## 4H-SiC (space group P63mc), interstitial F next to interstitial F, 4H polytype, charge 0, atom: F with 1 C at 1.57 Å and 1 Si at 1.67 Å, part of the defect
r2SCAN ΔSCF results
remark: such values missed their lab check, which had only other elements
core-level F 1s binding-energy shift (relative to F on C's site at charge +1): -0.14 eV
initial-state part of the F 1s shift (relative to F on C's site at charge +1): 0.03 eV
final-state (screening) part of the F 1s shift (relative to F on C's site at charge +1): -0.17 eV

## amorphous Si3N4 with 4.3 NH2 and 4.3 NH per 100 Å² of surface, reaction [C5H7O2]* + MoO2Cl2 → Cl* + [C5H7O2]MoO2Cl at a full inhibitor layer of acetylacetone (enol) (bound by Hacac + NH2* → C5H7O2* + NH3; 3.4 per nm²), 1.16 nm² supercell, gas pressure 10 Pa
transition-state theory on r2SCAN+rVV10 results
remark: not checked against measurements; a higher saddle may lie on the way; its edge-sharing tetrahedra may be unusually reactive; one patch of a glass that a learned potential made; the slab has a lower form; with estimated vibrations
Arrhenius activation energy of the reaction from the adsorbed state (400 °C): 3.52 eV
log10 of the prefactor of the reaction from the adsorbed state in s⁻¹ (400 °C): 13.2
log10 of the rate constant of the reaction from the adsorbed state in s⁻¹ (400 °C): -13.1
log10 of the reverse rate constant in s⁻¹ (400 °C): -4.8
log10 of the reaction probability per collision (400 °C): -23.9

## initially clean asymmetric-dimer Si(100)-p(2×2) with Cl added to a coverage of 10.2 × 10¹⁴ atoms/cm², recoil ejection of SiCl3 from the surface, entire SiCl3 fragment knocked perpendicularly away from the surface, initially held by 1 Si–Si bond with its Si atom 1.03 Å lower than the highest atom, lateral cell area 1.18 nm², 0 K
r2SCAN results
remark: Bader's method divides the host's own bonds unreliably
Bader charge of the kicked Si (before the kick): 2.09 e
mean Bader charge of the Si bonded to it (before the kick): 0.17 e

## reaction Ir(EtCp)(chd)(g) + 13 HCOOH(g) → Ir(s) + 26 CO(g) + 43/2 H2(g), chd: 1,3-cyclohexadiene
CCSD(T) with measured sublimation enthalpies results
reaction enthalpy at 298 K: 18.72 eV

## wet-etch step in which aqueous F⁻ with NH4⁺ cleaves the Si-Si bond of SiH(SiH3)2-SiH3 (cluster model of Si), 3 extra explicit H2O, [preassociated etchant] = 1 M, associative mechanism
r2SCAN-D4/SMD//B3LYP-D4 results
remark: this method missed its lab check
Gibbs energy barrier at 25 °C (largest rise from the reactants or any minimum reached first): 131.6 kJ/mol
log10 of the Eyring rate per bond in s⁻¹ (25 °C, 1 mol/L of preassociated etchant): -10.3

## clean Mo(110), reaction [C4H9S]* + HfCl4 → Cl* + [C4H9S]HfCl3* at a full inhibitor layer of butanethiol (bound by BuSH → C4H9S* + ½ H2; 5.9 per nm²), less one molecule per cell,, 1.54 nm² surface unit cell
optB88-vdW//r2SCAN+rVV10 results
remark: not checked against measurements
reaction energy (from the separated reactants to the adsorbed products): -0.93 eV

## Ni(CO)4 adsorbed on silanol-terminated α-cristobalite SiO2(101), 4.9 single (non-geminal) silanols per nm², adsorbed without dissociation, 0.61/nm²
rev-vdW-DF2//r2SCAN+rVV10 results
remark: the same calculation in r2SCAN+rVV10 missed its lab check
adsorption energy (negative if bound): -0.37 eV

## α-germanium telluride, Ta on the Ge site
DD-RSH-CAM results
remark: spin-orbit coupling matters here, and is left out; less sure for a partly filled d or f shell; a charge may not be stable; this method missed its lab check
transition level above valence band (+3/+1): 0.02 eV
transition level below conduction band (+3/+1): 0.52 eV

## hydroxylated monoclinic HfO2 (-111) facet with 2.3 terminal OH and 2.3 μ-OH groups per nm², F atom (bonded to 2 Hf of the surface) of reacted ClF3 (split into ClF2 (on Hf) and F (on Hf)), surface coverage 0.76 nm⁻²
HSE06 ΔSCF on r2SCAN+rVV10 geometries results
remark: its lab check passed, but had no case like this; other products may be lower
core-level F 1s binding energy (from the vacuum level of the adsorbate-free surface, calibrated to one measured line): 689.82 eV

## adsorbate-free Si0.75Ge0.25(001)-(2×1) with its in-plane lattice constrained to that of Si (−1.0%), reaction BH3(g) → BH2* + H* (dissociative adsorption; BH2 goes to the Ge atom and H to the Si atom) at the two atoms of one dimer (bare Si and bare Ge), surface cell area 2.36 nm²
HSE06-D3(BJ)//r2SCAN+rVV10 results
remark: not checked against measurements; one random arrangement of the alloy; other bonds change too
reaction energy (from the separated reactants to the product): -1.79 eV

## HF adsorbed on F-precovered Ru(0001) with 9.8 F atoms per nm², 1.02 nm² surface supercell
rev-vdW-DF2 results
remark: an adsorbed state may be short-lived
shortest bond from adsorbate F to surface Ru: 2.19 Å
F-H bond length within the adsorbate: 1.05 Å

## hexagonal tantalum nitride (space group P-6m2, #187), Al randomly substituted for Ta, 5.9 defects per 100 lattice sites, i.e. 12% of the Ta sublattice
r2SCAN on PBEsol geometries results
density of states at the Fermi level: 0.24 states/(eV atom)

## Zn/TiN(111) (Ti-terminated, clean), single adatom
RPBE results
remark: the same calculation in r2SCAN+rVV10 missed its lab check on metal adatoms; the slab's magnetism may be an artefact
adsorption energy from the free atom (negative if bound): -1.209 eV

## InGaZnO4 in the amorphous phase, O atom (bonded to 1 In, 1 Ga and 1 Zn; to 2 In, 1 Ga and 1 Zn without the defect; 3.82 Å from the defect) at an O vacancy holding two H (charge 0; as two H on metals; the missing O was bonded to 1 In, 1 Ga and 1 Zn; nearest metals Ga at 1.8 Å, Zn at 2.2 Å, In at 2.3 Å, Zn at 2.8 Å and Ga at 3.6 Å)
LAK on r2SCAN geometries results
remark: such values missed their lab check; a learned potential made the glass; includes a lasting rearrangement of the glass
quadrupole coupling C_Q of ¹⁷O: -2.37 MHz

## orthorhombic lutetium tritelluride (space group Cmcm, #63), relaxed using the r2SCAN functional, a the shortest axis and b the longest
PBEsol + Boltzmann transport with a constant mean free path results
remark: the same calculation in r2SCAN missed its lab check; without dispersion, so weakly bound layers or chains may lie too far apart; so anisotropic that a polycrystal's value can lie far from the mean; numerically unsure, as it hardly conducts in one direction
apparent carrier density from the size of the mean Hall coefficient at 295 K: 2.24 ×10²² cm⁻³

## gas-phase dissociation BMeCl2 → BMeCl + Cl
B2GP-PLYP-D3(BJ)//ωB97X-D3(BJ) results
remark: not checked against measurements
bond dissociation energy at 0 K: 5.14 eV